## NiAl in Pm-3m, Al self-interstitial
PBEsol + transition-state theory with r²SCAN vibrations results
remark: the same calculation in r2SCAN missed its lab check on diffusion in compounds; its lowest form is Al on Ni's site plus Ni interstitial; a lower path may exist
log₁₀ of the defect's own diffusivity (cm²/s, not multiplied by defect concentration) at 300 °C: -5.0

## Rh adatom on Rh-terminated Pnma Rh2Si(100), non-reconstructed surface, lowest-γ termination
r²SCAN + transition-state theory with r²SCAN vibrations results
remark: this method missed its lab check on pure metals' adatoms; a lower path may exist
log₁₀(D$_⊥$ / cm² s⁻¹) of the defect at 300 °C, perpendicular to [010]: -14.8
base-10 logarithm of the surface mass-transport coefficient δD in cm³ s⁻¹ across [010] at 100 °C, stoichiometric material: -36.4
base-10 logarithm of the surface mass-transport coefficient δD in cm³ s⁻¹ across [010] at 300 °C, stoichiometric material: -26.9
base-10 logarithm of the surface mass-transport coefficient δD in cm³ s⁻¹ across [010] at 400 °C, stoichiometric material: -24.2